Simulation summary

r²SCAN predicts that CaYAu5Ga2 in P4/mmm has an interband ε_2 at 0.5 eV of 114, an interband ε_2 at 0.75 eV of 56, an interband ε_2 at 1 eV of 30, an interband ε_2 at 1.25 eV of 21, an interband ε_2 at 1.5 eV of 20 and an interband ε_2 at 2 eV of 18.
r²SCAN predicts that Ti₃Ni₂Ga₃ in P6̄2m has an interband ε_2 at 0.5 eV of 59, an interband ε_2 at 0.75 eV of 32, an interband ε_2 at 1 eV of 39, an interband ε_2 at 1.25 eV of 49, an interband ε_2 at 1.5 eV of 34 and an interband ε_2 at 2 eV of 27.
r²SCAN gives Rh₂NbGa in I4/mmm an interband ε_2 at 0.5 eV of 48, an interband ε_2 at 0.75 eV of 36, an interband ε_2 at 1 eV of 26, an interband ε_2 at 1.25 eV of 24, an interband ε_2 at 1.5 eV of 24 and an interband ε_2 at 2 eV of 24.
r²SCAN gives CuAgAu3 in C2/m an interband ε_2 at 3 eV of 6.9 and an interband ε_2 at 5 eV of 4.4.
r²SCAN predicts that Ru₂TiGe in P4/mmm has an interband ε_2 at 0.5 eV of 3.5, an interband ε_2 at 0.75 eV of 11, an interband ε_2 at 1 eV of 28, an interband ε_2 at 1.25 eV of 24, an interband ε_2 at 1.5 eV of 22 and an interband ε_2 at 2 eV of 23.
r²SCAN gives BiZrO₄ in Cmmm an interband ε_2 at 0.5 eV of 0.00, an interband ε_2 at 0.75 eV of 0.00, an interband ε_2 at 1 eV of 0.00, an interband ε_2 at 1.25 eV of 0.00, an interband ε_2 at 1.5 eV of 0.00 and an interband ε_2 at 2 eV of 0.02.
r²SCAN gives Ca₃Cu₄Zn₂ in C2/m an interband ε_2 at 0.5 eV of 90, an interband ε_2 at 0.75 eV of 37, an interband ε_2 at 1 eV of 22, an interband ε_2 at 1.25 eV of 20, an interband ε_2 at 1.5 eV of 18 and an interband ε_2 at 2 eV of 12.
r²SCAN predicts that Mg₁₄ZrNi in P6̄m2 has an interband ε_2 at 0.5 eV of 123, an interband ε_2 at 0.75 eV of 84, an interband ε_2 at 1 eV of 76, an interband ε_2 at 1.25 eV of 49, an interband ε_2 at 1.5 eV of 34 and an interband ε_2 at 2 eV of 20.
r²SCAN gives Co₃Si in Fm3̄m an interband ε_2 at 3 eV of 10 and an interband ε_2 at 5 eV of 6.8.
r²SCAN predicts that Hf₄PdZn in Cmmm has an interband ε_2 at 0.5 eV of 58, an interband ε_2 at 0.75 eV of 49, an interband ε_2 at 1 eV of 40, an interband ε_2 at 1.25 eV of 30, an interband ε_2 at 1.5 eV of 24 and an interband ε_2 at 2 eV of 22.
r²SCAN gives Ba2Rh2Si in C2/c an interband ε_2 at 0.5 eV of 36, an interband ε_2 at 0.75 eV of 23, an interband ε_2 at 1 eV of 26, an interband ε_2 at 1.25 eV of 21, an interband ε_2 at 1.5 eV of 17 and an interband ε_2 at 2 eV of 15.
r²SCAN predicts that BaAu4In2 in I4/mcm has an interband ε_2 at 3 eV of 7.7 and an interband ε_2 at 5 eV of 4.4.
r²SCAN predicts that Zr4NiPd in Cmmm has an interband ε_2 at 3 eV of 15 and an interband ε_2 at 5 eV of 9.4.
r²SCAN predicts that Ca4Ag3Au in Pmm2 has an interband ε_2 at 0.5 eV of 38, an interband ε_2 at 0.75 eV of 43, an interband ε_2 at 1 eV of 26, an interband ε_2 at 1.25 eV of 17, an interband ε_2 at 1.5 eV of 11 and an interband ε_2 at 2 eV of 9.7.
r²SCAN gives ZrNb₂Ge in Cmcm an interband ε_2 at 3 eV of 18 and an interband ε_2 at 5 eV of 11.
r²SCAN predicts that SrAu₅Si₂ in Immm has an interband ε_2 at 0.5 eV of 33, an interband ε_2 at 0.75 eV of 40, an interband ε_2 at 1 eV of 32, an interband ε_2 at 1.25 eV of 22, an interband ε_2 at 1.5 eV of 22 and an interband ε_2 at 2 eV of 17.